DFT results

Compound	Symmetry	Theory	Electronic dielectric constant	Lowest zone-centre optical mode frequency [1/cm]	Maximum zone-center phonon frequency with LO-TO splitting [1/cm]	Mean polar phonon frequency [1/cm]
NaNbO3	R3c	r²SCAN	4.77	101	916	155